At the GGA-PBEsol level, SC16 GaAs (at 2 GPa) (remark: doubtful) shows a frequency of the lowest Γ-point optical mode (negative values denote imaginary frequencies) of 60.95 cm⁻¹. According to MACE-MPA-0 (machine-learned potential), orthorhombic TlTaO$_4$ [Cmc2$_1$] has a frequency of the lowest Γ-point optical mode (negative values denote imaginary frequencies) of 63.33 cm⁻¹. According to PET-OMat-S (machine-learned potential), zinc-blende AlAs [F$\bar{4}$3m] (-3% biaxial strain in the (001) plane, other dimensions held) has a frequency of the lowest Γ-point optical mode (negative values denote imaginary frequencies) of 370.0 cm⁻¹. At the DFT-LDA level, trigonal SnPtS$_4$ [P$\bar{3}$m1] shows a frequency of the lowest Γ-point optical mode (negative values denote imaginary frequencies) of 44.05 cm⁻¹. At the GGA-PBE level, hexagonal RhCo [P$\bar{6}$m2] shows a frequency of the lowest Γ-point optical mode (negative values denote imaginary frequencies) of 150.4 cm⁻¹. According to GFN1-xTB (tight binding), orthorhombic SiSn [Pmma] has a frequency of the lowest Γ-point optical mode (negative values denote imaginary frequencies) of 18.08 cm⁻¹. At the GGA-PBE level, cubic TiNiSi [F$\bar{4}$3m] (-1.2% biaxial strain in the (110) plane) shows a frequency of the lowest Γ-point optical mode (negative values denote imaginary frequencies) of 295.9 cm⁻¹. At the MACE-MPA-0 (machine-learned potential) level, tetragonal ZrGeSi$_2$S$_8$ [I$\bar{4}$] shows a frequency of the lowest Γ-point optical mode (negative values denote imaginary frequencies) of 39.14 cm⁻¹. According to GGA-PBEsol, cubic ZnAg$_2$Sn [Fm$\bar{3}$m] has a frequency of the lowest Γ-point optical mode (negative values denote imaginary frequencies) of 77.47 cm⁻¹. According to PET-MAD-S 1.6 (machine-learned potential), monoclinic Al$_2$PAs [Cm] has a frequency of the lowest Γ-point optical mode (negative values denote imaginary frequencies) of 83.17 cm⁻¹. According to GGA-PBE, O3-type NaRuO$_2$ (-1.5% uniaxial strain along [0001]) has a frequency of the lowest Γ-point optical mode (negative values denote imaginary frequencies) of 178.4 cm⁻¹. At the GGA-PBEsol level, LiNbO3 [P4mm] shows a frequency of the lowest Γ-point optical mode (negative values denote imaginary frequencies) of 167.1 cm⁻¹. According to r²SCAN+rVV10, trigonal WMoS$_2$Se$_2$ [P3m1] (+2% biaxial strain in the (0001) plane, other dimensions held) has a frequency of the lowest Γ-point optical mode (negative values denote imaginary frequencies) of 14.78 cm⁻¹. At the PET-OMat-S (machine-learned potential) level, rhombohedral Mg$_2$SnGeO$_6$ [R3] shows a frequency of the lowest Γ-point optical mode (negative values denote imaginary frequencies) of 160.9 cm⁻¹. According to GGA-PBEsol, MnCoS [F-43m] has a frequency of the lowest Γ-point optical mode (negative values denote imaginary frequencies) of 220.4 cm⁻¹. According to Tersoff (force field), monoclinic GeSi$_3$ [P2/m] has a frequency of the lowest Γ-point optical mode (negative values denote imaginary frequencies) of 133.5 cm⁻¹. According to GGA-PBEsol, NaBr2F [P4/mmm] has a frequency of the lowest Γ-point optical mode (negative values denote imaginary frequencies) of 54.05 cm⁻¹. At the PBE+U+D3(BJ) level, WMoO4 [P-6m2] shows a frequency of the lowest Γ-point optical mode (negative values denote imaginary frequencies) of 23.93 cm⁻¹. At the rVV10 level, hexagonal WMoS$_4$ [P$\bar{6}$m2] (on the lattice of WMoSe4) shows a frequency of the lowest Γ-point optical mode (negative values denote imaginary frequencies) of 13.31 cm⁻¹. At the GGA-PBEsol level, rhombohedral ScAlN$_2$ [R$\bar{3}$m] (on the lattice of InAlN2) shows a frequency of the lowest Γ-point optical mode (negative values denote imaginary frequencies) of 169.5 cm⁻¹, a mean high-frequency relative permittivity of 8.245, a direction-averaged n(0) of 2.871 and an optical anisotropy Δn (n$_e$ − n$_o$) of -0.004. According to GGA-PBEsol, cubic CTiO$_4$ [F$\bar{4}$3m] has a frequency of the lowest Γ-point optical mode (negative values denote imaginary frequencies) of -85.22 cm⁻¹, a mean high-frequency relative permittivity of 3.242, a direction-averaged n(0) of 1.800 and an optical anisotropy Δn (n$_e$ − n$_o$) of 0.000. At the PBE+D3(BJ) level, hexagonal NbWSe$_4$ [P$\bar{6}$m2] (-1.2% biaxial strain in the (0001) plane) shows a frequency of the lowest Γ-point optical mode (negative values denote imaginary frequencies) of 26.46 cm⁻¹. At the Tersoff (force field) level, 3C-SiC (+3% biaxial strain in the (001) plane) shows a frequency of the lowest Γ-point optical mode (negative values denote imaginary frequencies) of 911.3 cm⁻¹. According to GGA-PBEsol, monoclinic Ag$_2$H$_2$OTe [Pm] has a frequency of the lowest Γ-point optical mode (negative values denote imaginary frequencies) of -29.92 cm⁻¹.